DFT results

dissociation of adsorbed NH3 into adsorbed NH2 and H on NH-precovered Rh(211) (9.4 NH per nm²), simulation cell of 1.07 nm² in the surface plane by r2SCAN+rVV10//rev-vdW-DF2 (remark: not checked against measurements; the slab's lower magnetic state isn't used) → ΔE_r (each adsorbed species calculated separately) -0.20 eV
tetragonal TiSrO3, rhodium atom occupying a titanium lattice site (Rh_Ti), charge +1, spin 1, about C1 symmetry, nucleus: Rh with 6 O at 1.86 to 1.99 Å, part of the defect and with the most spin by DD-PBE0 on HSE06 geometries (remark: some of the distortion may be the host's own) → Voronoi spin population of the atom 1.104 electrons
reaction Ru(CH2CHCH2)2(cod)* → Ru(cyclo[CCH2CH2CHCHCH2CH2CH])(CH2CHCH2)2* + H* on Ru(0001) precovered with 7.5 CO per nm², 1.59 nm² cell, cod: 1,5-cyclooctadiene by harmonic transition-state theory on optB88-vdW//rev-vdW-DF2 (remark: the same calculation in rev-vdW-DF2 missed its lab check on clean surfaces' barriers; the barrier may be too high, as the path starts above the reactants' lowest state; may be too fast, as any rise to the separated fragments isn't counted) → 200 °C forward rate constant, log10(k/s⁻¹) -4.7, 300 °C forward rate constant, log10(k/s⁻¹) -1.6, 400 °C forward rate constant, log10(k/s⁻¹) 0.5
α-cristobalite SiO2(101) surface with 4.9 single silanol groups/nm², reaction O-H* + GeH4 → O-GeH3* + H2 (first ligand exchange), periodic cell with a 1.63 nm² cross section by rev-vdW-DF2//r2SCAN+rVV10 (remark: r2SCAN+rVV10 missed its lab check on barriers) → forward barrier from the adsorbed state 1.93 eV, E(TS) − E(separated reactants) 1.74 eV, transition-state energy relative to the adsorbed products 2.00 eV, overall kinetic barrier (largest E_later − E_earlier over all pairs of states, counting desorption) 1.93 eV
scandium aluminum nitride ScAl7N8 (Cm, No. 8), niobium atom occupying an aluminum lattice site (Nb_Al), alloy with ordered site occupancy, 2a crystallographic site with 4 adjacent nitrogen atoms, 1.91 Å away on average by DD-RSH-CAM → zero-phonon energy for hole capture at a centre of charge +1 3.27 eV, relaxation energy E_rel (hole capture, initial charge +1) 0.81 eV, mean phonon energy E_ph for capture of a hole by the +1 charge state 91 meV, lower limit of the Huang-Rhys parameter for hole capture at q = +1 8.9, classical NMP hole-capture barrier (initial charge state +1) 1.88 eV, vertical emission energy for radiative hole capture by the +1 state 2.46 eV
w-AlN, tungsten atom occupying an aluminum lattice site (W_Al), N↑ − N↓ equivalent to 2 μB at q = +1 and 3 μB at q = 0 by HSE (remark: the spin is unsure; such values missed their lab check) → emission linewidth at 0 K for electron capture by the +1 charge state 0.39 eV, emission linewidth at 0 K for hole capture by the 0 charge state 0.48 eV
reaction Ir(CH2CHCHCH2)(Cp)* → Ir(cyclo[CCHCHCHCH])(CH2CHCHCH2)* + H* on Ir(111) precovered with 1.9 (Cp) per nm², simulation cell of 1.61 nm² in the surface plane by optB88-vdW//rev-vdW-DF2 (remark: the same calculation in rev-vdW-DF2 missed its lab check on clean surfaces' barriers; the layer has a lower arrangement that the search missed; it binds differently on the clean surface) → transition-state destabilisation relative to the clean surface, both energies referenced to the gas (positive = less stable) -0.13 eV
tantalum carbide TaC (Fm-3m, No. 225), hafnium atom occupying a tantalum lattice site (Hf_Ta) by r²SCAN (remark: not checked against measurements) → solution energy of Hf relative to bulk Hf and bulk Ta -1.01 eV